Compound & Space group & Case & Functional & Remark & Theoretical energy gap [eV] & lab value \\
\hline
AlAs$_2$In$_2$Sb(0 1 0) & Cm, No. 8 & 4.3 Å thick layer & DFT (PBEsol) & - & 1.45 & - \\
Cu$_4$Ge$_2$Ti$_3$ & P$\bar{6}$2m, No. 189 & - & HSE06 hybrid DFT & - & 0.00 & - \\
AgGaZn(11$\bar{2}$0) & P3m1, No. 156 & 7.3 Å thick layer & HSE06 hybrid DFT & - & 0.00 & - \\
Co$_8$Ir(0 0 1) & I4/mmm, No. 139 & 5.3 Å thick layer & HSEsol & - & 0.00 & - \\
Al$_4$CuRu & - & (100)-oriented slab, ca. 12 Å thick, outermost aluminum exchanged for gallium & HISS & - & 0.00 & - \\
O$_4$PdSr$_2$(0 1 0) & Pbam, No. 55 & 4.9 Å thick layer & r2SCAN+D3(BJ)-ATM & - & 0.89 & - \\
TaNbO5 & P21/m & (010) surface, 9.6 Å film & SCAN & - & 2.42 & - \\
YRh2GaSi & P4/nmm & (100) surface, 6.1 Å film & r2SCAN+SOC & - & 0.00 & - \\
GaLaRh(1 0 0) & P4/nmm, No. 129 & 10.7 Å thick layer & r2SCAN+D3(BJ)+SOC & - & 0.00 & - \\
PtSe$_2$Te$_2$Zr & Cm, No. 8 & - & HSEsol & - & 0.00 & - \\
Al$_2$As$_5$B$_2$In & Cm, No. 8 & - & HISS & - & 1.09 & - \\
SnGe3 & R-3 & - & HSE06 hybrid DFT & - & 0.00 & - \\
Zr2Pt3Se10 & C2/m & sheet, 2 layers & r2SCAN+rVV10 & - & 0.79 & - \\
AsSe$_2$ & C2/m, No. 12 & 2D form, 1L & PBEsol+D3 & - & 0.82 & - \\
AuK$_5$P$_2$(11$\bar{2}$0) & R$\bar{3}$m, No. 166 & 13.9 Å thick layer & HSE06 hybrid DFT & - & 0.59 & - \\
CdK$_2$O$_2$(0 1 0) & Pbcn, No. 60 & 9.2 Å thick layer & HSE06 hybrid DFT & - & 2.12 & - \\
AgMgZn$_2$(1 0 0) & I$\bar{4}$m2, No. 119 & 4.1 Å thick layer & DFT-LDA & - & 0.00 & - \\
zirconium disulfide & P6$_3$mc, No. 186 & - & rev-vdW-DF2 & - & 0.88 & ZrS2 (phase not stated): band gap 1.68 eV (indirect) \\
Ti3NiS6 & R-3 & (11-20) surface, 5.8 Å film & r2SCAN meta-GGA & doubtful: the gap is so narrow that the bands may be crossed or inverted & 0.13 & bulk Ni0.3333TiS2 (alloy): band gap 0 eV (a metal, no gap) \\
Rb2GeBr2I2 & I4/mmm & (001) surface, 9.1 Å film & HSE06 hybrid DFT & - & 1.75 & - \\
InAl4P4As & Imm2 & - & r2SCAN+D4 & - & 1.58 & - \\
CoPtNi3 & R3m & (11-20) surface, 3.9 Å film & HSE06 hybrid DFT & - & 0.00 & - \\
RbLi2F3 & I4/mmm & (100) surface, 5.8 Å film & r2SCAN meta-GGA & - & 6.48 & - \\
MoSi2-type Al$_2$Os & - & - & DFT (PBEsol) & - & 0.28 & - \\